{"compound": "Ge3N8Sn3", "space_group": "No. 44", "method": "GGA-PBEsol", "aggregate shear-wave velocity V_S [km s⁻¹]": 4.070, "elastic Debye temperature θ_D [K]": 594.2}
{"compound": "Co3Fe3NiPt", "space_group": "No. 12", "method": "EAM (force field)", "aggregate shear-wave velocity V_S [km s⁻¹]": 2.110, "elastic Debye temperature θ_D [K]": 313.9}